Calculated properties

With HISS+SOC, we obtain for the (0001) surface plane of Rh<sub>2</sub>Pd (P-3m1) (6.6 Å thin film) (remark: doubtful: it includes the strain energy of another functional's geometry) an E<sub>surf</sub> of 2.46 J m⁻².

With PBEsol+DMFT, we obtain for the (110) surface of FeZn (P4/mmm) (10.7 Å film) a largest long-lived d-shell local moment in the paramagnetic state of 2.326 μ_B and a max. instantaneous d moment of 2.554 μ_B.

With HSE06, we obtain for the neutral Va<sub>Mn</sub> defect in Sr<sub>2</sub>MnFeO<sub>6</sub> (P4/mmm) (simulation box of 40 atoms) a N(E) within ~0.4 eV of E<sub>F</sub> of 0.097 states/eV per atom, a spin polarization near the Fermi level of 30.99 %, a net spin magnetisation per cell of 21 μ_B and a maximum local spin moment of 3.531 μ_B.

With r2SCAN, we obtain for the (110) surface of Nb3IrPt2 (P4/mmm) (7.9 Å film) a calculated band gap of 0.00 eV.

With LDA, we obtain for SrNi2Ga2 (Fddd) (remark: doubtful: it includes the strain energy of another functional's geometry) a formation energy from the elements of -0.42 eV atom⁻¹.

Calculations on a neutral Ti-on-Al antisite (site 2 of 2) in Al4TiGeO10 (Amm2) (48-atom cell, from the pure elements) with HSE06 yield a defect formation energy of 0.40 eV.

Calculations on Mg<sub>3</sub>Ag<sub>2</sub>Al<sub>7</sub> (R-3m) with r2SCAN yield a N(E) within ~0.4 eV of E<sub>F</sub> of 0.316 states/eV per atom.

With optB88-vdW, we obtain for the (11-20) surface of SrZn2F6 (P-31m) (10.6 Å film) a CBM depth below vacuum of 3.77 eV.

With r2SCAN, we obtain for the (100) surface plane of Cd<sub>6</sub>SSe<sub>4</sub>Te (C2) (19.4 Å thin film) an ionization potential (IP) of 5.91 eV.

With PBEsol, we obtain for the (010) surface plane of BaMgF<sub>4</sub> (barium magnesium fluoride) (Cmcm) (21.6 Å thin film) an ionization potential (IP) of 8.32 eV.

With r2SCAN, we obtain for the (110) surface plane of Cd<sub>2</sub>OSe (Cmc2<sub>1</sub>) (10.8 Å thin film) (remark: doubtful: the cells may differ in a second way, such as a distortion that only some of them made, so their differences needn't come from the stated change) a calculated smallest direct gap of 0.998 eV.

Calculations on the F<sub>O</sub> defect in SrRuTeO<sub>6</sub> (P312) (1 in every 18 substituted) with AM05 yield a calculated energy of the lowest unoccupied state relative to the highest occupied state of 0.000 eV.

Calculations on the Si<sub>P</sub> defect (site 2 of 3) in Ga<sub>4</sub>NP<sub>3</sub> (R3m) (1 in every 12 substituted) with HSE06 (remark: doubtful) yield a net spin magnetisation per cell of 0.001 μ_B and a maximum local spin moment of 0.000 μ_B.

Calculations on the (001) surface plane of ZrTiO<sub>4</sub> (zirconium titanate) (C2/m) (21.7 Å thin film) with WC (remark: doubtful: it includes the strain energy of another functional's geometry) yield an E<sub>surf</sub> of 1.41 J m⁻².

Calculations on Se substituting for P (site 4 of 5) in In4Al2P5Sb (P1) (1 in 10) with SOGGA11 yield a calculated width of the largest electronic gap close to E<sub>F</sub> of 0.203 eV and a calculated energy of the lowest unoccupied state relative to the highest occupied state of 0.000 eV.

With r2SCAN, we obtain for the (11-20) surface plane of Mg<sub>3</sub>Pd (P6<sub>3</sub>/mmc) (4.6 Å thin film) an average distance from each atom to its closest neighbor of 2.659 angstrom, a film thickness measured between the outermost atomic centers of 2.942 angstrom and a shortest interatomic distance of 2.562 angstrom.